Computed values

| Compound | Case | Functional | Remark | Result |
|---|---|---|---|---|
| the reaction BH* → B* + H* on Mo(110) precovered with 10.7 F per nm² | 1.12 nm² cell | r2SCAN+rVV10//rev-vdW-DF2 | the same calculation in rev-vdW-DF2 missed its lab check on clean surfaces' barriers; the layer has a lower arrangement that the search missed; the barrier may be too high, as the path starts above the reactants' lowest state | reverse activation energy relative to the separately adsorbed products 0.55 eV; transition-state destabilisation relative to the clean surface, both energies referenced to the gas (positive = less stable) 0.55 eV |
| H2O* → OH* + H* on Ru(10-15) precovered with 13.3 O/nm² | 1.35 nm² cell | RPBE//rev-vdW-DF2 | the layer rearranges into a higher form than its reference, and a lower one may exist; the barrier may be too high, as the path starts above the reactants' lowest state; the search may have missed a lower arrangement of the layer | reverse activation energy relative to the separately adsorbed products 0.47 eV |